With LAK on r2SCAN geometries, we obtain for a Zn atom (bonded to 4 O; 3.96 Å from the defect) (the lower in coupling of 2 such) at an O vacancy holding one H (charge +1; as H on metal; the missing O was bonded to 3 Ga; nearest metals Ga at 1.9 Å, Ga at 2.4 Å, Ga at 2.8 Å, Zn at 2.9 Å and Zn at 3.4 Å) in amorphous Ga-Zn oxide (Ga:Zn = 1:1) (remark: such values missed their lab check; a learned potential made the glass) a C_Q(⁶⁷Zn) of -17.2 MHz.
With LAK on r2SCAN geometries, we obtain for a Zn atom (bonded to 4 O; 3.44 Å from the defect) at an O vacancy holding two H (charge 0; as two H on metals; the missing O was bonded to 4 Zn; nearest metals Zn at 1.6 Å, Zn at 1.8 Å, Zn at 2.3 Å, Zn at 2.6 Å and Zn at 3.4 Å) in amorphous oxide of Ga and Zn in the atomic ratio 1:2 (remark: such values missed their lab check; a learned potential made the glass) a C_Q(⁶⁷Zn) of 27.9 MHz.
Calculations on a Zn atom (bonded to 4 O; 3.95 Å from the defect) at an O vacancy holding one H (charge +1; as H on metal; the missing O was bonded to 2 In and 2 Zn; nearest metals Zn at 2.0 Å, Zn at 2.0 Å, In at 2.2 Å, In at 2.9 Å and Zn at 3.2 Å) in amorphous In-Zn oxide (In:Zn = 1:5) with HSE06 on r2SCAN geometries (remark: such values missed their lab check; a learned potential made the glass) yield a C_Q(⁶⁷Zn) of 25.0 MHz.
Calculations on a Zn atom (bonded to 4 O; 3.96 Å from the defect) at interstitial H (charge -1; as H on metal; nearest metals Zn at 1.7 Å, Zn at 1.7 Å, Zn at 2.2 Å, Zn at 2.8 Å and Zn at 3.4 Å) in amorphous oxide of Ga and Zn in the atomic ratio 1:5 with LAK on r2SCAN geometries (remark: such values missed their lab check; a learned potential made the glass; usually not the lowest form at this charge) yield a C_Q(⁶⁷Zn) of -18.1 MHz.
Calculations on a Zn atom (bonded to 4 O at 1.89 to 2.00 Å) in amorphous In-Ga-Zn oxide (In:Ga:Zn = 2:1:3) (defect-free, quenched sample 5) with r2SCAN with semicore states (remark: such values missed their lab check; a learned potential made the glass) yield a C_Q(⁶⁷Zn) of -20.0 MHz.
With r²SCAN, we obtain for a Zn atom (bonded to 4 O; 3.71 Å from the defect) at an O vacancy (charge +2; the missing O was bonded to 1 In and 3 Zn; nearest metals Zn at 2.2 Å, In at 2.3 Å, Zn at 2.3 Å, Zn at 2.9 Å and Zn at 3.7 Å) in amorphous indium gallium zinc oxide with an atomic ratio of In:Ga:Zn = 5:1:6 (remark: such values missed their lab check; a learned potential made the glass; includes a lasting rearrangement of the glass) a C_Q(⁶⁷Zn) of -21.1 MHz and an electric field gradient asymmetry parameter of 0.62.
With LAK on r2SCAN geometries, we obtain for a Zn atom (bonded to 4 O at 1.94 to 2.03 Å) in amorphous indium gallium zinc oxide with an atomic ratio of In:Ga:Zn = 1:3:2 (melt-quench model no. 8, without defects) (remark: such values missed their lab check; a learned potential made the glass) a C_Q(⁶⁷Zn) of -9.3 MHz.
Calculations on a Zn atom (bonded to 4 O; 3.32 Å from the defect) at an O vacancy with one H 4.0 Å away (charge -1; as H on metal; the missing O was bonded to 1 In, 1 Ga and 1 Zn; the metals nearest to the vacant site are Ga at 1.4 Å, In at 1.7 Å, Zn at 2.2 Å, Zn at 3.3 Å and In at 3.5 Å) in amorphous form of InGaZnO4 with LAK on r2SCAN geometries (remark: such values missed their lab check; a learned potential made the glass; metals trap two of the electrons, and in HSE06 such forms are almost never as stable as charge +1; the sign means little, as η is near 1) yield a C_Q(⁶⁷Zn) of -16.0 MHz.
With LAK on r2SCAN geometries, we obtain for a Zn atom (bonded to 5 O; 3.68 Å from the defect) at an O vacancy holding one H (charge +1; as H on metal; the missing O was bonded to 3 In; nearest metals In at 2.0 Å, In at 2.0 Å, In at 2.2 Å, Zn at 3.3 Å and In at 3.6 Å) in amorphous oxide of In and Zn in the atomic ratio 5:1 (remark: such values missed their lab check; a learned potential made the glass) a C_Q(⁶⁷Zn) of -21.9 MHz.
Calculations on a Zn atom (bonded to 4 O; 2.88 Å from the defect) at an O vacancy (charge +2; the missing O was bonded to 2 Ga and 1 Zn; nearest metals Ga at 2.0 Å, Ga at 2.4 Å, Zn at 2.9 Å, Ga at 3.0 Å and Zn at 3.7 Å) in amorphous oxide of Ga and Zn in the atomic ratio 2:1 with r²SCAN (remark: such values missed their lab check; a learned potential made the glass; includes a lasting rearrangement of the glass) yield a C_Q(⁶⁷Zn) of -16.6 MHz and an electric field gradient asymmetry parameter of 0.64.
Calculations on a Zn atom (bonded to 5 O; 2.66 Å from the defect) at interstitial H (charge +1; as a hydroxyl; nearest metals Zn at 2.3 Å, Ga at 2.5 Å, Ga at 2.6 Å, Zn at 2.7 Å and Ga at 3.1 Å) in amorphous In-Ga-Zn oxide (In:Ga:Zn = 1:3:6) with r²SCAN (remark: such values missed their lab check; a learned potential made the glass) yield a C_Q(⁶⁷Zn) of 11.6 MHz and an electric field gradient asymmetry parameter of 0.63.
Calculations on a Zn atom (bonded to 4 O; to 5 O without the defect; 2.17 Å from the defect) at an O vacancy (charge +2; the missing O was bonded to 2 In, 1 Ga and 1 Zn; nearest metals Ga at 2.0 Å, In at 2.1 Å, Zn at 2.2 Å, In at 2.2 Å and In at 3.4 Å) in amorphous In-Ga-Zn oxide (In:Ga:Zn = 3:2:1) with HSE06 on r2SCAN geometries (remark: such values missed their lab check; a learned potential made the glass) yield a C_Q(⁶⁷Zn) of 14.4 MHz.